- ZnPt6La2 in P-3m1: LDA density of states within about 0.4 eV of the Fermi level 0.395 states/eV per atom
- CsCl-type USb(110), 15.6-Å-thick slab: rVV10 magnetic moment 1.5 μB per atom
- Sn3MgO4 in C2/m, free-standing 2D crystal, 2 monolayers: HSEsol calculated smallest direct gap 2.259 eV
- Ni2Rh3InCo10 in Pm: HSE06 (remark: doubtful: it includes the strain energy of another functional's geometry) formation energy -0.1 eV per atom
- SnZn2O4(110) in Cmmm, 9.6-Å-thick slab: LDA ionization energy 7.0 eV; vs lab value: SnZn2O4 (Fd-3m): ionisation energy = 7.94 eV
- Rh6SrSb3As in P-6m2, point defect Pt(Rh) (11-fold site), 1/18 substitution: PBEsol substitution energy 0.4 eV
- RhIr2Mg6(0001) in P-3m1, 8.4-Å-thick slab: PBEsol calculated band gap 0.0 eV
- Au8InSn2 in C2/m, (100) surface, 22.1 Å film: PBEsol surface energy 0.6 J/m²
- AuCaP(11-20) in P6_3/mmc, 4.2-Å-thick slab: PET-MAD-S 1.6 (machine-learned potential) surface energy 1.0 J/m²
- ordered Si0.5Ge0.5O2 in I-4: RS-DDH calculated band gap 9.1 eV
- Sn6GeO8 in P6_3mc, neutral point defect Ge(i), supercell size: 30 atoms, reference: pure elements: LDA (remark: doubtful: it includes the strain energy of another functional's geometry) formation energy 2.3 eV
- TeSe2 in R-3m, sheet, 2 layers: rSCAN electron affinity 5.2 eV
- CaRhBi2 in P4/nmm, (101) surface, 8.2 Å film: r2SCAN density of states within about 0.2 eV of the Fermi level 0.307 states/eV per atom
- Ba2NiF6, (0001) film, about 9 Å thick (on the ordered crystal's own axes), with Pb for the outermost Ba: PBEsol largest spin moment on one atom 1.657 μB
- MgCaGe in Pnma, point defect P(Ge), 1/8 substitution: LDA (remark: doubtful: it includes the strain energy of another functional's geometry) substitution energy -0.6 eV
- Pd8Si2S(110) in C2/m, 11.5-Å-thick slab: TM (remark: doubtful: it includes the strain energy of another functional's geometry) surface energy 1.8 J/m²
- Mn4RhCo3 in I4/mmm, (100) surface, 10.1 Å film: HSE06 calculated band gap 0.0 eV
- P4N6O(010) in Pnnm, 3.4-Å-thick slab: PBEsol ionization energy 6.0 eV
- PtLa2Se in R-3m: OFR2 density of states within about 0.4 eV of the Fermi level 0.745 states/eV per atom
- RbCl3(100) in P-1, 22.0-Å-thick slab: LDA ionization energy 7.0 eV
- AuK5I4 in I4/mmm: r2SCAN electron effective mass 0.66 electron masses
- Nb2ZrN(100) in P4/nmm, 9.8-Å-thick slab: HISS (remark: doubtful: it includes the strain energy of another functional's geometry) surface energy 2.5 J/m²
- MgZrRh in Pnma: PBEsol density of states within about 0.4 eV of the Fermi level 0.619 states/eV per atom, shear modulus (Hill average) 44.29 GPa, Young's modulus (Hill average) 117.9 GPa, Poisson's ratio (Hill average) 0.331, longitudinal speed of sound in a polycrystal 5.073 km/s, transverse speed of sound in a polycrystal 2.551 km/s
- Hf2Te(100) in C2/m, 15.1-Å-thick slab: PBEsol density of states within about 0.2 eV of the Fermi level 0.764 states/eV per atom